Calculated properties

When 1T-TiTe2 is calculated with GGA-PBEsol, the logarithmic mean energy of the phonons that couple is 14.5 meV, the London penetration depth without defects is 66 nm, the coherence length without defects is 4549 nm and the product of λ and the phonons' mean square energy is 117 meV².